Calculated properties

Compound  Case  Method  Remark  Result
clean amorphous InGaZnO4 surface  surface Zn atom (bonded to 3 O, and to Cl of the adsorbate; 1.5 Å below the adsorbate-free surface's top heavy atom) beside intact adsorbed Cl2, areal coverage of 0.86 per square nanometer  r2SCAN ΔSCF on r2SCAN+rVV10 geometries  its lab check passed, but had no case like this; one small patch, and a learned potential made the glass; partly dissociated, with a bond stretched by over 18%; at best metastable, as a reacted form is lower  Zn 2p3/2 BE shift from the substrate signal 0.36 eV; Zn 2p3/2 initial-state shift vs. the substrate line 0.19 eV; screening component of the substrate-referenced zinc 2p3/2 binding-energy shift 0.17 eV
β-Si3N4(0001) with 6.0 NH2 and 6.0 NH per nm²  Zn atom (in C2H5Zn; bonded to C, and to 2 N of the surface) of the adsorbed product of the step N-H* + ZnEt2 → N-ZnEt* + C2H6, coverage 0.67 per nm²  PBEsol ΔSCF on r2SCAN+rVV10 geometries  not checked against measurements; the product may have lower forms  core-level Zn 2p3/2 binding-energy shift (relative to Zn bonded to 2 C in gaseous ZnEt2) -3.11 eV
bare Ir(111)  Zn atom (bonded to 3 Ir of the surface) of the adsorbed product of the step ZnEt* → Zn* + Et* (earlier: ZnEt2 dissociates at its bond to Et), coverage 0.98 per nm²  r2SCAN ΔSCF on r2SCAN+rVV10 geometries  not checked against measurements; the product may have lower forms  core-level Zn 2p3/2 binding-energy shift (relative to Zn bonded to 2 C in gaseous ZnEt2, after adding the adsorbate-free surface's work function) -1.80 eV; initial-state part of the Zn 2p3/2 shift (relative to Zn bonded to 2 C in gaseous ZnEt2, after adding the adsorbate-free surface's work function) 1.42 eV; final-state (screening) part of the Zn 2p3/2 shift (relative to Zn bonded to 2 C in gaseous ZnEt2, after adding the adsorbate-free surface's work function) -3.22 eV
hydroxylated wurtzite ZnO(0001) with a bridging OH density of 5.6 × 10¹⁴ cm⁻²  surface Zn atom (bonded to 5 O; 1.1 Å below the surface's top heavy atom; one of 6 alike)  HSE06 ΔSCF on r2SCAN+rVV10 geometries  the slab has an unscreened polarization field; the slab's own field lowers the top's lines by roughly 0.2 eV against the substrate's  Zn 2p3/2 BE shift from the substrate signal 0.55 eV
hydroxylated α-Al2O3(0001), with 15.3 bridging OH per nm²  Zn atom (bonded to 2 Cl, and to 2 O of the surface) of intact adsorbed ZnCl2, coverage 0.73 per nm²  HSE06 ΔSCF on r2SCAN+rVV10 geometries  not checked against measurements  Zn 2p3/2 binding energy shift relative to Zn bonded to 2 Cl in gas-phase ZnCl2 -4.53 eV
H-terminated Si0.5Ge0.5(100)-(2×1) (one H per dimer atom)  Zn atom (in C2H5Zn; bonded to C, and to Ge of the surface) of reacted ZnEt2 (split into C2H5Zn (on Ge) and C2H5 (on Si)), areal coverage of 0.82 per square nanometer  r2SCAN ΔSCF on r2SCAN+rVV10 geometries  not checked against measurements; one random arrangement of the alloy; other products may be lower  core-level Zn 2p3/2 binding-energy shift (relative to Zn bonded to 2 C in gaseous ZnEt2) -1.20 eV; initial-state part of the Zn 2p3/2 shift (relative to Zn bonded to 2 C in gaseous ZnEt2) 0.78 eV; final-state (screening) part of the Zn 2p3/2 shift (relative to Zn bonded to 2 C in gaseous ZnEt2) -1.98 eV
pristine (001) facet of C54-type TiSi2  Zn atom (bonded to 2 C, and to 2 Si and 2 Ti of the surface) of intact adsorbed ZnEt2, areal coverage of 0.64 per square nanometer  PBEsol ΔSCF on r2SCAN+rVV10 geometries  not checked against measurements; the thin slab distorts; the surface is metastable, as it has a lower form  core-level Zn 2p3/2 binding-energy shift (relative to Zn bonded to 2 C in gaseous ZnEt2, after adding the adsorbate-free surface's work function) -3.01 eV
silanol-terminated SiO2 (α-cristobalite, (101) face) with 4.9 single ≡Si–OH sites per nm²  Zn atom (in C6H18HfN3OZn; bonded to O and N, and to 2 O of the surface) of the adsorbed product of the step Zn-O-H* + Hf(NMe2)4 → Zn-O-Hf(NMe2)3* + HNMe2 (earlier: ZnMe2 binds at O-H and loses Me as CH4, then H2O replaces the grafted group's Me with OH, releasing CH4), areal coverage of 0.61 per square nanometer  r2SCAN ΔSCF on r2SCAN+rVV10 geometries  not checked against measurements; the product may have lower forms  core-level Zn 2p3/2 binding-energy shift (relative to Zn bonded to 2 C in gaseous ZnMe2) -1.26 eV; initial-state part of the Zn 2p3/2 shift (relative to Zn bonded to 2 C in gaseous ZnMe2) -0.59 eV; final-state (screening) part of the Zn 2p3/2 shift (relative to Zn bonded to 2 C in gaseous ZnMe2) -0.67 eV
bare Ru(0001)  Zn atom (in CH3Zn; bonded to C, and to 3 Ru of the surface) of reacted ZnMe2 (split into CH3Zn (on Ru) and CH3 (on Ru)), coverage 0.99 per nm²  PBEsol ΔSCF on r2SCAN+rVV10 geometries  not checked against measurements; other products may be lower  core-level Zn 2p3/2 binding-energy shift (relative to Zn bonded to 2 C in gaseous ZnMe2, after adding the adsorbate-free surface's work function) -2.62 eV